Task: estimate the r²SCAN shifted to the HSE06 gap result for K2MoO4 (C2/m).
Answer: long-wavelength refractive index 1.75, high-frequency relative permittivity 3.07, real part of the complex refractive index at 589 nm 1.78, long-wavelength birefringence 0.017, birefringence value (Δn) at λ = 589 nm 0.018 and Abbe number 35

Task: estimate the DFT (r2SCAN) result for N2 Na1 Pa1 (R-3m).
Answer: energy separation between the two highest valence bands 0.17 eV

Q: What does r²SCAN+U+rVV10 give for Br5 Ca1 Co1 Rb1 (C2/c)?
A: The electron effective mass along a direction 11° from the reciprocal axis c* is 47 m_e.

Q: What does DFT (r2SCAN) give for Ba1 Nb1 O6 Sr1 Y1 (F-43m)?
A: The electron occupation of the 5p subshell per barium atom is 5.9, the barium 5p band centre (filled states only, valence band top at zero) is -10.76 eV, the electron occupation of the 4d subshell per yttrium atom is 1.3, the yttrium 4d band centre (filled states only, valence band top at zero) is -2.43 eV, the electron occupation of the 4d subshell per niobium atom is 2.5 and the niobium 4d band centre (filled states only, valence band top at zero) is -3.36 eV.

Q: What does r²SCAN shifted to the HSE06 gap + SOC give for Be1 F3 Fr1 (Pnma)?
A: The long-wavelength refractive index is 1.46, the high-frequency relative permittivity is 2.12, the real part of the complex refractive index at 589 nm is 1.46, the long-wavelength birefringence is 0.013, the birefringence value (Δn) at λ = 589 nm is 0.013 and the Abbe number is 87.

Task: estimate the DFT (r2SCAN) result for Co3 Mn1 Se4 (P-43m).
Answer: net magnetic moment μ 0.00 μB/atom

Task: estimate the r²SCAN+rVV10 shifted to the HSE06 gap result for BaSr2Bi2 (P-3m1).
Answer: n_o(589 nm) 4.05 and RI at 589 nm (along c) 4.14

Q: What does DFT (r2SCAN) give for K5Y2Si4O13F (P21/m)?
A: The effective mass of holes in the b direction is 1.3 m_e and the m_h* (∥ a) is 32 m_e.

Q: What does DFT (r2SCAN) give for Al2 Ga2 Yb1 (I4/mmm)?
A: The ytterbium 5d density of states at the Fermi energy per eV per ytterbium atom is 0.26, the ytterbium 4f density of states at the Fermi energy per eV per ytterbium atom is 0.39, the gallium 4s density of states at the Fermi energy per eV per gallium atom is 0.085, the gallium 4p density of states at the Fermi energy per eV per gallium atom is 0.17 and the aluminum 3p density of states at the Fermi energy per eV per aluminum atom is 0.12.

Q: What does r²SCAN+rVV10 give for C10H12N2O5 (P21)?
A: The m_e* is 7.70 m_e.

Task: estimate the DFT (r2SCAN) result for MoMn2 (P63/mmc).
Answer: net magnetic moment μ 0.00 μB/atom

Q: What does r²SCAN+rVV10 give for Cs3Ac3PuS8 (R-3m)?
A: The effective mass of holes in the a–b plane is 1.1 m_e and the m_h* along c is 7.8 m_e.